Calculated properties

Crystal & System & Functional & Remark & Result \\
\hline
atomic H adsorbed on Ir(111) precovered with 5.8 NH per nm² & 1.03 nm² cell & optB88-vdW//rev-vdW-DF2 & the same calculation in rev-vdW-DF2 missed its lab check on clean surfaces & E_form (ref. H2(g)) -0.46 eV; adsorption energy penalty vs. the clean surface (positive = weaker binding) 0.01 eV \\
CH3CHCH on the (111) surface of copper & - & r2SCAN+rVV10//rev-vdW-DF2 & the same calculation in rev-vdW-DF2 missed its lab check & ΔEf [CH4(g)/H2(g) reference] 3.25 eV \\